Crystal	System	Method	Remark	E_des of the etch product [eV]
(10-10)-oriented LaCl3 surface	reaction La(dmpe)* + 3 Cl* → La vacancy + LaCl3(dmpe)(g) (dmpe = 1,2-bis(dimethylphosphino)ethane) at a top La atom (originally bonded to 8 Cl), surface unit cell of 1.96 nm²	ωB97M-V//r2SCAN+rVV10	not checked against measurements	5.76
β-PbF2(111) slab	reaction Pb(Me2amd)* + F* → Pb vacancy + PbF(Me2amd)(g) (Me2amd = N,N'-dimethylacetamidinate) at a top Pb atom (originally bonded to 7 F), surface unit cell of 1.35 nm²	rev-vdW-DF2//r2SCAN+rVV10	not checked against measurements; may include a rearrangement of the surface; the vacancy's form may be peculiar to r2SCAN+rVV10	2.18
(110)-oriented NiF2 surface	reaction Ni(C2H5)* + F* → Ni vacancy + NiF(C2H5)(g) at a top Ni atom (originally bonded to 5 F), surface unit cell of 1.20 nm²	r2SCAN+rVV10	not checked against measurements; another spin state is close in energy	4.54
YF3(010) with one added YF3 unit	reaction Y(acac)3* → Y(acac)3(g) at the added Y atom (originally bonded to 6 F), 1.66 nm² cell	HSE06-D3(BJ)//r2SCAN+rVV10	not checked against measurements	2.32
(11-20)-oriented α-AlF3	reaction AlI2* + F* → Al vacancy + AlFI2(g) at a top Al atom (originally bonded to 5 F), surface unit cell of 1.39 nm²	ωB97M-V//r2SCAN+rVV10	not checked against measurements; a state may be metastable	3.50
amorphous ZrF4	reaction Zr(NMe2)* + 3 F* → Zr vacancy + ZrF3(NMe2)(g) at a top Zr atom (originally bonded to 6 F), 1.39 nm² cell	r2SCAN+rVV10	not checked against measurements; one site of one small amorphous model	3.36
(10-14)-oriented FeCl2 surface	reaction Fe(py)2* + 2 Cl* → Fe vacancy + FeCl2(py)2(g) (py = pyridine) at a top Fe atom (originally bonded to 5 Cl), surface unit cell of 1.50 nm²	HSE06-D3(BJ)//r2SCAN+rVV10	not checked against measurements; includes a rearrangement of the surface; the vacancy's form may be peculiar to r2SCAN+rVV10	2.78
(111)-oriented SrF2 surface	reaction SrBr2* → Sr vacancy + SrBr2(g) at a top Sr atom (originally bonded to 7 F), surface unit cell of 1.29 nm²	HSE06-D3(BJ)//r2SCAN+rVV10	not checked against measurements; a state may be metastable	6.55
(001)-oriented SnF4 surface	reaction SnH4* → Sn vacancy + SnH4(g) at a top Sn atom (originally bonded to 6 F), surface unit cell of 1.65 nm²	r2SCAN+rVV10	not checked against measurements; a state may be metastable	2.82
(111)-oriented BaF2 surface	reaction Ba(TMEDA)* + 2 F* → Ba vacancy + BaF2(TMEDA)(g) (TMEDA = tetramethylethylenediamine) at a top Ba atom (originally bonded to 7 F), surface unit cell of 1.48 nm²	RPBE//r2SCAN+rVV10	not checked against measurements	3.48
bare (100) facet of MgO	reaction MgCl2(CH3CN)* + 2 H* (on O) → Mg vacancy holding 2 H + MgCl2(CH3CN)(g) at a top Mg atom (originally bonded to 5 O), surface unit cell of 1.41 nm²	rev-vdW-DF2//r2SCAN+rVV10	not checked against measurements; a state may be metastable	2.32
clean Y2O3(111) slab with the bixbyite structure	reaction YCl3(DME)* + 3 H* (on O) → Y vacancy holding 3 H + YCl3(DME)(g) (DME = 1,2-dimethoxyethane) at a top Y atom (originally bonded to 5 O), surface unit cell of 1.94 nm²	HSE06-D3(BJ)//r2SCAN+rVV10	not checked against measurements; a state may be metastable	6.63
fluorinated (111) surface of cubic bixbyite In2O3, 3.4 F atoms/nm²	reaction In(OH)3* → In vacancy + In(OH)3(g) at a top In atom (originally bonded to 3 O and 3 F), surface unit cell of 1.78 nm²	RPBE//r2SCAN+rVV10	not checked against measurements	3.95
(111)-oriented CaF2 surface	reaction Ca(OCH3)2* → Ca vacancy + Ca(OCH3)2(g) at a top Ca atom (originally bonded to 7 F), surface unit cell of 1.52 nm²	HSE06-D3(BJ)//r2SCAN+rVV10	not checked against measurements	6.32
(111)-oriented CdF2 surface	reaction Cd(NMe2)2* → Cd vacancy + Cd(NMe2)2(g) at a top Cd atom (originally bonded to 7 F), surface unit cell of 1.50 nm²	rev-vdW-DF2//r2SCAN+rVV10	not checked against measurements; a state may be metastable	3.10
fivefold site of ScF3(100)	reaction Sc(PEt3)2* + 3 F* → Sc vacancy + ScF3(PEt3)2(g) at a top Sc atom (originally bonded to 5 F), surface unit cell of 1.62 nm²	RPBE//r2SCAN+rVV10	not checked against measurements; a state may be metastable; includes a rearrangement of the surface; the vacancy's form may be peculiar to r2SCAN+rVV10	0.71